{"compound": "BaEu6H2Si3B6O26", "space_group": "P6mm", "method": "r2SCAN", "density of states effective mass for electrons [m_0]": 14, "effective density of states at the conduction band edge at 300 K [cm^-3]": 1.3e+21, "gap to the next-higher conduction band in the same spin channel [eV]": 0.00, "ΔE from CBM to opposite-spin CBM [eV]": 3.88, "valence-band hole effective mass [m_0]": 8.7, "density-of-states mass md* for holes [m_0]": 6.2}
{"compound": "Mg2Si2AsP3", "space_group": "C2", "method": "r2SCAN", "density of states effective mass for electrons [m_0]": 0.35, "effective density of states at the conduction band edge at 300 K [cm^-3]": 5.3e+18, "energy separation to the next conduction band [eV]": 1.14, "valence-band hole effective mass [m_0]": 0.51, "density-of-states mass md* for holes [m_0]": 0.49, "effective density of states at the valence band edge at 300 K [cm^-3]": 8.7e+18}